Calculations on the homogeneous gas reaction in which ZrCl₄ and SiF₄ swap ligands to yield ZrCl₃F and SiClF₃ with ωB97X-D3(BJ) yield a first reactant's reacting Zr–Cl bond length of 2.31 angstrom, a Zr-Cl Mayer BO (reacting bond, reactant 1) of 1.12, a Hirshfeld charge of Zr in the first reactant of 0.63 e, a second reactant's reacting Si–F bond length of 1.57 angstrom, a Mayer bond order of the reacting Si-F bond in the second reactant of 1.20 and a Hirshfeld (stockholder) charge of silicon in the second reactant of 0.69 e.